First-principles data

Ta4NbFe (C2/m, #12) / DFT-r2SCAN / Voigt-Reuss-Hill Poisson ratio ν_VRH: 0.347 / polycrystalline longitudinal sound velocity: 4.373 km s⁻¹ / isotropic aggregate V_S: 2.119 km s⁻¹ / Debye temperature from elastic constants: 276.8 K
Cu2Ge(100) (P4/nmm, #129), 9.2-Å-thick slab / DFT (LDA) / calculated electronic band gap: 0.00 eV
Mg2YIn3 (C2/m, #12) / DFT-HSE06 / DOS within ~0.4 eV of E_F: 0.342 states/eV per atom
Pt2SnSb3 (Pm, #6), Pb substituting for Sb (site 3 of 3), 16.7% Pb doping / DFT-HSE06 / DOS within ~0.4 eV of E_F: 0.244 states/eV per atom
MnRhCoGa (F-43m, #216) / DFT-r2SCAN (remark: without LO-TO splitting) / ω_max(Γ): 253 1/cm
Zr2Ni3Sn2(11-20) (R3m, #160), 6.5-Å-thick slab / DFT-PBEsol / DOS within ~0.2 eV of E_F: 0.953 states/eV per atom
Ba3Rh (Cmcm, #63) / DFT-r2SCAN / E_f: -0.16 eV atom⁻¹
FeSc2SiGe (Imm2, #44) / PBEsol+DMFT / maximum long-time d-shell magnetic moment in the paramagnetic phase: 0.416 μB / instantaneous d-shell moment (maximum over sites): 1.826 μB / quasiparticle mass enhancement factor m*/m_b: 1.268
TiNbNi2Si4 (P4mm, #99) / DFT-HSE06 / DOS within ~0.4 eV of E_F: 0.492 states/eV per atom
Au6Cu5 (Immm) / DFT-PBEsol / compression modulus: 153 GPa
V2Mo3 (R-3m), (10-11) surface, 3.6 Å film / PET-OMAD-S (machine-learned potential) / surface energy γ: 3.10 J/m²
ScInGaN3 (P-3m1), Ti substituting for Sc, 1 in 8 / DFT-r2SCAN (remark: doubtful: the moment doesn't fit the electron count, so bands are partly filled on this k-mesh) / calculated largest eigenvalue gap in the neighborhood of the Fermi level: 1.618 eV / calculated gap between the highest occupied and lowest unoccupied levels: 0.000 eV